Calculated properties

Formula	Space group	Case	Method	Result	expt.
Zr2PtZn	Fm-3m	-	r²SCAN	formation energy -0.59 eV/atom	-
rhombohedral Bi2Te3	-	temperature: 300	Boltzmann equation in PET-MAD (on a structure that the potential relaxed and DFT didn't)	Λ_50 at 300 K (phonon BTE, MLIP) 25.8 nm	-
ScAlSi	Cmcm	-	r2SCAN, from the optical spectrum	conduction-electron plasma energy 4.18 eV	-
chalcopyrite ZnGeAs2	I-42d	-	r2SCAN+rVV10, averaged at 300 K	avg. m_h* 0.30 m_0	hole mass 0.4 m_e (chalcopyrite)